Calculated properties

## Co₄Ni (Immm, No. 71)
DFT (PBEsol) results
net moment: 1.41 μB/atom

## LiLa₂RuO₆ (C2/m, No. 12), (001) in-plane biaxial strain of -3.6%, no out-of-plane cell relaxation
HLE16 results
net moment: 0.30 μB/atom

## VMo₃S₇Se (P3m1, No. 156)
DFT (r2SCAN) results
net moment: 0.08 μB/atom

## NpPd₂Si₂ (I4/mmm, No. 139), (110) in-plane biaxial strain of +3.6%, no out-of-plane cell relaxation
DFT (r2SCAN) results
remark: not the ground state
net moment: 0.82 μB/atom

## WFeIr₆ (P4/mmm, No. 123)
HISS results
net moment: 0.00 μB/atom

## Ca₂CoCuN₂ (Pmmm, No. 47)
hybrid DFT (HSE06) results
net moment: 0.00 μB/atom

## CoCu4In (F-43m), +1.6% biaxial strain in the (001) plane, other dimensions held
DFT (PBEsol) results
net moment: 0.19 μB/atom

## IrIn₂BiO₈ (Cmmm, No. 65), biaxial ε_∥ = +1.6%, (001) plane
vdW-DF2 results
net moment: 0.14 μB/atom